formula; system; method; remark; molecular adsorption energy (negative if bound) [eV]
methylated amorphous SiO2 (a model of SiOCH), with 2.8 Si-CH3 and 1.4 OH per nm²; "bis(2,4-dimethylpentadienyl)ruthenium adsorbed on a full inhibitor layer of (dimethylamino)trimethylsilane (bound by SiMe3(NMe2) + H* → SiC3H9* + C2H7N; 0.7 per nm²), 1.45 nm² cell"; r2SCAN+rVV10; "not checked against measurements; one patch of a glass that a learned potential made; the slab may have a lower form"; -0.66
bare W(110); "bis(ethylcyclopentadienyl)ruthenium adsorbed on a full inhibitor layer of aniline (bound by aniline → C6H6N* + ½ H2; 2.0 per nm²), less one molecule per cell,, 1.48 nm² cell"; optB88-vdW//r2SCAN+rVV10; not checked against measurements; -2.88
β-Si₃N₄(0001) with 6.0 × 10¹⁴ cm⁻² OH and 6.0 × 10¹⁴ cm⁻² NH; tetrakis(dimethylamido)molybdenum adsorbed, 1.50 nm² surface unit cell; r2SCAN+rVV10; "not checked against measurements; the slab has a lower form"; -0.90
pristine Ru(0001); "(benzene)(1,3-cyclohexadiene)ruthenium adsorbed on a full inhibitor layer of bis(dimethylamino)dimethylsilane (bound by SiMe2(NMe2)2 → SiC6H17N2* + ½ H2; 1.9 per nm²), 1.57 nm² surface unit cell"; rev-vdW-DF2//r2SCAN+rVV10; not checked against measurements; -0.65
amorphous Al₂O₃ film surface with an areal OH density of 7.2/nm²; "MoF6 adsorbed on a full inhibitor layer of ethanol (bound by EtOH + OH* → C2H5O* + H2O; 5.4 per nm²), less one molecule per cell,, 1.11 nm² surface unit cell"; optB88-vdW//r2SCAN+rVV10; "not checked against measurements; one patch of a glass that a learned potential made; the slab has a lower form"; -0.97
bare Mo(110); "Mo(CO)6 adsorbed on a full inhibitor layer of benzotriazole (bound by benzotriazole → C6H5N3*; 2.0 per nm²), less one molecule per cell,, 1.54 nm² cell"; rev-vdW-DF2//r2SCAN+rVV10; "not checked against measurements; the adsorbed molecule has taken so much charge that it has all but reacted"; -4.81